Crystal; Space group; Case; Theory; Result
Y3Sb2S; Immm; 121Sb Mössbauer resonance; r²SCAN+rVV10; "isomer shift against InSb (Sb) 1.59 mm/s; quadrupole coupling (Sb) 0.49 mm/s; field gradient Vzz (Sb) -1.12 ×10²¹ V/m²; field gradient's asymmetry (Sb) 0.72"
ZnAg; I4_1/amd; -; DFT-r2SCAN; "colour CIELAB (L*) 90; colour CIELAB (a*) 1; colour CIELAB (b*) 8; colour CIELAB (C*) 8"
AlZnRh2Ca2; Ibam; -; DFT-r2SCAN; "field gradient Vzz (Zn) 1.05 ×10²¹ V/m²; field gradient's asymmetry (Zn) 0.01; quadrupole coupling size (Zn) 3.10 MHz; highest NQR line (Zn) 0.929 MHz; field gradient Vzz (Al) -0.93 ×10²¹ V/m²; field gradient's asymmetry (Al) 0.78"
Zn3IrTi; P2_1/m; -; DFT-r2SCAN; "unscreened plasma energy of free electrons 3.72 eV; least unscreened plasma energy over polarisations 3.52 eV; lowest plasmon 13.83 eV; sunlight absorbed by an opaque piece 40 %; daylight through a 10 nm film 18 %; width of hyperbolic range 0.00 eV"
Ti4PN2; Cmcm; -; DFT-r2SCAN; "absorption of a small sphere in water (400 to 700 nm) 18 μm²/μm³; absorption of a small sphere in water (700 to 1350 nm) 4.4 μm²/μm³"
Al4TaSc; F-43m; -; DFT-r2SCAN; formation energy -0.40 eV/atom
PtZr3C; Cmcm; -; DFT-r2SCAN; volume 17.7 Å³/atom
CsNbF6 (cesium hexafluoroniobate); R-3; -; DFT-r2SCAN; elastic constant (C15) -0.9 GPa